First-principles data

Task: estimate the r2SCAN result for an O atom (bonded to 3 In; 3.31 Å from the defect) at interstitial H (charge +1; as a hydroxyl; nearest metals In at 2.7 Å, In at 2.7 Å, In at 2.7 Å, In at 2.8 Å and In at 2.9 Å) in amorphous In2O3 (remark: such values missed their lab check; a learned potential made the glass).
Answer: quadrupole coupling C_Q of ¹⁷O 5.15 MHz and field-gradient asymmetry η 0.21

Task: estimate the r2SCAN result for an O atom (bonded to 1 In, 1 Ga and 2 Zn; 3.21 Å from the defect) at an O vacancy holding one H (charge -1; as H on metal; the missing O was bonded to 1 In and 2 Ga; nearest metals Ga at 1.5 Å, Zn at 1.6 Å, Zn at 2.3 Å, Ga at 2.5 Å and Ga at 3.0 Å) in amorphous form of InGaZnO4 (remark: such values missed their lab check; a learned potential made the glass; metals trap two of the electrons, and in HSE06 such forms are almost never as stable as charge +1).
Answer: quadrupole coupling C_Q of ¹⁷O -1.58 MHz and field-gradient asymmetry η 0.15